Computed values

compound & case & functional & remark & log10 of the rate constant in s⁻¹ from the adsorbed state at 100 °C & log10 of the rate constant in s⁻¹ from the adsorbed state at 200 °C & log10 of the rate constant in s⁻¹ from the adsorbed state at 300 °C & log10 of the rate constant in s⁻¹ from the adsorbed state at 400 °C \\
\hline
α-cristobalite SiO2(101) at a coverage of 4.9 NH2 nm⁻² & reaction N-H* + Zr(NMe2)4 → N-Zr(NMe2)3* + HNMe2 (first ligand exchange), 1.63 nm² surface cell & transition-state theory on rev-vdW-DF2//r2SCAN+rVV10 & r2SCAN+rVV10 missed its lab check on barriers; the products lie above the transition state; the surface is metastable, as it has a lower form & 8.4 & 9.4 & 10.1 & 10.5 \\